First-principles data

cubic RuTi (No. 221), Y substitutional on Ru (Y_Ru) | r²SCAN | q_Bader(Y) 1.10 e | magnetic moment on the Y atom 0 μ_B | defect relaxation volume 12.5 Å³ | shortest Y-Ti interatomic distance 2.77 Å | shortest Y-Ru interatomic distance 3.09 Å
TaSi2 (P6222), Y migration by the vacancy mechanism, on Ta's site, paired with a vacancy of Ta | r²SCAN | q_Bader(Y) at the transition state 1.33 e | magnetic moment of Y at the transition state 0 μ_B | relaxation volume at the saddle point 16.4 Å³ | shortest Y-Si interatomic distance at the saddle point 2.68 Å | shortest Y-Ta interatomic distance at the saddle point 3.26 Å
an extra Y atom in porous organosilicate glass (SiCOH) with two methyl groups to three Si, charge +1, mean over cells | r²SCAN (remark: the glass is a bond-switching model; a saddle is unconfirmed) | atoms-in-molecules charge of Y at the migration TS 2.27 e | M_tot at the migration TS 0.0 μ_B | distance from Y to its nearest atom at the transition state of migration 2.05 Å | elastic strain energy of the glass network at the migration transition state 11.56 eV
cubic HfN (No. 225), vacancy-mediated migration of Y, substitutional on the Hf site, paired with V_Hf | r²SCAN | Q_Bader(Y), lowest-energy state 1.75 e | magnetic moment of the yttrium atom in the minimum-energy configuration 0 μ_B | defect relaxation volume in the ground state 1.9 Å³ | shortest Y-N distance in the lowest-energy state 2.34 Å
monoclinic HfO2 (No. 14), complex of a Ti substitutional on Hf and an Y substitutional on Hf (Ti_Hf–Y_Hf), charge -1, atom: Y with 7 O at 2.16 to 2.35 Å, part of the defect | r²SCAN | ground-state Bader charge of Y 2.23 e
interstitial Y atom in amorphous SiOC with 9% C and no H, charge state q = +3, lowest-energy site per supercell, averaged over supercells | r²SCAN (remark: the glass is a bond-switching model) | net atomic charge of Y from Bader analysis 2.35 e | total magnetization 0.0 μ_B
cubic Y2O3 (Ia-3), Zr on Y's site next to a vacancy of O, charge -1, on the Y site with 6 O at 2.25 to 2.33 Å | r²SCAN (remark: the ground state's spin is unsure; the vacancy's electrons may be shared out unevenly) | Y Bader charge (one atom, 4.8 Å from the defect center) 2.10 e | O Bader charge (one atom, 5.2 Å from the defect center) -1.47 e | O Bader charge (one atom, 5.5 Å from the defect center) -1.47 e | O Bader charge (one atom, 6.5 Å from the defect center) -1.47 e
cubic Mo (No. 229), (100) cleavage through a layer of substitutional Y on Mo sites, 2.52 Y atoms/nm² (1 per 4 primitive in-plane cells), charge-neutral supercell, cleavage plane between atomic layers 1.58 Å apart, Y in the crystal prior to cleavage | r²SCAN (remark: r2SCAN probably overstates the clean faces' magnetism) | q_Bader(Y) 1.21 e | shortest Y-Mo interatomic distance 2.806 Å | expansion perpendicular to the sheet 0.13 Å
α-quartz GeO2 (No. 152), complex of a F substitutional on O and an Y substitutional on Ge (F_O–Y_Ge), charge -2, atom: Y with 4 O at 2.11 to 3.01 Å and 1 F at 2.23 Å, part of the defect | r²SCAN | ground-state Bader charge of Y 2.21 e
an extra Y atom in amorphous SiBCN with 8% H, charge +3, mean over cells' lowest sites | r²SCAN (remark: the glass is a bond-switching model; the guest binds to a flaw of the glass in some cells) | net atomic charge of Y from Bader analysis 2.15 e | total magnetization 0.0 μ_B
hexagonal TiB2 (No. 191), vacancy-mediated migration of Y, substitutional on the Ti site, paired with V_Ti | r²SCAN | Q_Bader(Y), lowest-energy state 1.50 e | magnetic moment of the yttrium atom in the minimum-energy configuration 0 μ_B | defect relaxation volume in the ground state 8.4 Å³ | shortest Y-B distance in the lowest-energy state 2.45 Å | shortest Y-Ti distance in the lowest-energy state 3.04 Å